First-principles data

We ran vdW-DF3-opt1 on the (100) surface of Ta2WB2 [P4/mbm] (12.1 Å film) (remark: doubtful: it includes the strain energy of another functional's geometry) and found that its surface energy σ is 4.04 J/m2.

When the (10-11) face of Pt3Pd2Zn4 [P-3m1] (10.1 Å thick film) is calculated with r²SCAN+rVV10+SOC (remark: doubtful: it includes the strain energy of another functional's geometry), the surface energy σ is 1.88 J/m2.

When the (010) face of Pd5Ni4 [Immm] (8.0 Å thick film) is calculated with DFT (r2SCAN), the surface energy σ is 1.96 J/m2.

We ran DFT-PBEsol on the (001) face of PdNi4S8 [F-43m] (4.7 Å thick film) and found that its surface energy σ is 0.35 J/m2.

When the (001) face of CsVS2 [C2/c] (10.3 Å thick film) is calculated with DFT (r2SCAN), the surface energy σ is 0.54 J/m2.

We ran DFT (r2SCAN) on the (110) face of BaSc4Al5 [P4/mmm] (9.8 Å thick film) and found that its surface energy σ is 0.99 J/m2.

When the (100) face of Cs2PbBr4 [C2/m] (6.2 Å thick film) is calculated with PET-OMAD-S (machine-learned potential), the surface energy σ is 0.14 J/m2.

When the (001) surface of KAlS2 [C2/c] (7.6 Å film) is calculated with DFT (r2SCAN), the surface energy σ is 0.59 J/m2.

We ran DFT-PBEsol on the (010) face of Mg2RhNiSb2 [Ibam] (6.2 Å thick film) and found that its surface energy σ is 0.70 J/m2.

When the (11-20) face of YMnC2 [P6_3/mmc] (6.7 Å thick film) is calculated with hybrid DFT (HSE06) (remark: doubtful: it includes the strain energy of another functional's geometry), the surface energy σ is 1.83 J/m2.

We ran MS0 on the (100) surface of Cs2NiH4 [I4/mmm] (15.2 Å film) (remark: doubtful: it includes the strain energy of another functional's geometry) and found that its surface energy σ is 0.21 J/m2.

We ran DFT-PBEsol on the (11-20) face of B2PSb [R3m] (5.2 Å thick film) and found that its surface energy σ is 1.34 J/m2.

We ran DFT (LDA) on the (100) surface of SrCa4S5 [C2/m] (5.8 Å film) (remark: doubtful: it includes the strain energy of another functional's geometry) and found that its surface energy σ is 1.37 J/m2.

We ran DFT (r2SCAN) on the (0001) surface of η-TiNi3 [P63/mmc] (14.4 Å film) and found that its surface energy σ is 2.35 J/m2.

We ran MACE-MPA-0 (machine-learned potential) on the (110) face of Pt3Ni5 [P4/mmm] (3.8 Å thick film) and found that its surface energy σ is 1.93 J/m2.

When the (100) surface of Cd5Se4Te [I-4] (19.5 Å film) is calculated with GAM (remark: doubtful: it includes the strain energy of another functional's geometry), the surface energy σ is 0.52 J/m2.

We ran DFT (r2SCAN) on the (10-10) surface of La2RuIr3 [P63/mmc] (14.1 Å film) and found that its surface energy σ is 1.67 J/m2.

We ran MACE-MPA-0 (machine-learned potential) on the (001) face of Mn2Pt6Ni [Fmmm] (17.4 Å thick film) (remark: not the ground state) and found that its surface energy σ is 1.94 J/m2.

We ran DFT (r2SCAN) on the (10-10) face of Mg2HfPt3 [P-3m1] (3.9 Å thick film) and found that its surface energy σ is 1.61 J/m2.

When the (10-10) face of Hf2AlC MAX phase [P6_3/mmc] (11.2 Å thick film) is calculated with DFT-PBEsol, the surface energy σ is 2.64 J/m2.

When the (100) face of Ca2HfO4 [Pbam] (8.5 Å thick film) is calculated with DFT-PBEsol, the surface energy σ is 1.48 J/m2.

We ran hybrid DFT (HSE06) on the (101) surface of YCu4Al2 [I4/mmm] (11.9 Å film) (remark: doubtful: it includes the strain energy of another functional's geometry) and found that its surface energy σ is 1.46 J/m2.

When the (110) face of LiScIrSb [F-43m] (6.8 Å thick film) is calculated with vdW-DF3-opt2 (remark: doubtful: it includes the strain energy of another functional's geometry), the surface energy σ is 1.23 J/m2.

When the (311) surface of L12 NbRu3 [Pm-3m] (5.8 Å film) is calculated with DFT (LDA) (remark: doubtful: it includes the strain energy of another functional's geometry), the surface energy σ is 3.48 J/m2.